Calculated properties

According to HSE06, a cobalt-for-rhodium substitution (Co<sub>Rh</sub>) in La<sub>2</sub>RhAs<sub>2</sub> [P6<sub>3</sub>/mmc] (on 1 of 6 sublattice sites) has a density of states within about 0.4 eV of the Fermi level of 0.289 states/eV per atom, a spin polarisation near the Fermi level of -0.80 %, a net spin moment of the cell of 2.309 μB and a largest spin moment on one atom of 2.024 μB.
At the r2SCAN+SOC level, TaS<sub>2</sub> [R-3m] shows a density of states within about 0.4 eV of the Fermi level of 0.464 states/eV per atom.
According to OFR2, Hf2TaS4Te2 [P3m1] has a density of states within about 0.4 eV of the Fermi level of 0.374 states/eV per atom.
According to r2SCAN+rVV10, a cobalt-for-iron substitution (Co<sub>Fe</sub>) in FePt<sub>6</sub>Cu [P4/mmm] (on 1 of 4 sublattice sites) has a density of states within about 0.4 eV of the Fermi level of 0.774 states/eV per atom, a spin polarisation near the Fermi level of -5.57 %, a net spin moment of the cell of 16.87 μB and a largest spin moment on one atom of 3.548 μB.
At the HSE06 level, neutral boron at an interstitial site (B<sub>i</sub>) in ordered W<sub>0.75</sub>Mo<sub>0.25</sub>N [Pmn2<sub>1</sub>] (32 atoms per supercell) shows a density of states within about 0.4 eV of the Fermi level of 0.316 states/eV per atom.
According to r2SCAN, a niobium-for-tantalum substitution (Nb<sub>Ta</sub>) in TaWCo<sub>9</sub>Cu [R3m] (on 1 of 4 sublattice sites) has a density of states within about 0.4 eV of the Fermi level of 0.743 states/eV per atom, a spin polarisation near the Fermi level of -60.86 %, a net spin moment of the cell of 38.96 μB and a largest spin moment on one atom of 1.641 μB.
According to r2SCAN, a neutral vacant arsenic site (Va<sub>As</sub>) (site 1 of 2) in Ga<sub>3</sub>N<sub>2</sub>As [P3m1] (36 atoms per supercell) has a density of states within about 0.4 eV of the Fermi level of 0.056 states/eV per atom.
At the r2SCAN level, CeY<sub>3</sub>Rh<sub>4</sub>P<sub>4</sub> [C2] shows a density of states within about 0.4 eV of the Fermi level of 0.850 states/eV per atom and an energy of mixing from YRhP and CeRhP in the I41md structure of 1.016 meV/atom.
According to HSE06, an indium-for-aluminum substitution (In<sub>Al</sub>) in beta-Mn-type Mo<sub>3</sub>Al<sub>2</sub>C (on 1 of 8 sublattice sites) has a density of states within about 0.4 eV of the Fermi level of 0.471 states/eV per atom.
According to PBEsol, Ca8Y [I4/mmm] has a density of states within about 0.4 eV of the Fermi level of 1.424 states/eV per atom.
At the PBEsol level, CrTi<sub>2</sub>MoN<sub>4</sub> [P3m1] shows a density of states within about 0.4 eV of the Fermi level of 0.586 states/eV per atom.
At the LDA level, a lead-for-aluminum substitution (Pb<sub>Al</sub>) (11-fold site) in delta-Al<sub>3</sub>Ni<sub>2</sub> (on 1 of 18 sublattice sites) shows a density of states within about 0.4 eV of the Fermi level of 0.278 states/eV per atom.
According to r2SCAN+SOC, a platinum-for-palladium substitution (Pt<sub>Pd</sub>) in LaPdGa [P-6m2] (doped with 8.33% platinum) has a density of states within about 0.4 eV of the Fermi level of 0.703 states/eV per atom.
At the HSE06 level, a beryllium-for-palladium substitution (Be<sub>Pd</sub>) in PdTe<sub>2</sub> [P-3m1] (on 1 of 9 sublattice sites) shows a density of states within about 0.4 eV of the Fermi level of 0.350 states/eV per atom.
According to PBEsol, Ni<sub>2</sub>AuZn [P4/mmm] has a density of states within about 0.4 eV of the Fermi level of 1.012 states/eV per atom, a spin polarisation near the Fermi level of -27.20 % and a largest spin moment on one atom of 0.262 μB.
At the SOGGA level, HfZr<sub>5</sub>FeNi [Fmm2] shows a density of states within about 0.4 eV of the Fermi level of 1.068 states/eV per atom, a spin polarisation near the Fermi level of -2.27 % and a largest spin moment on one atom of 0.463 μB.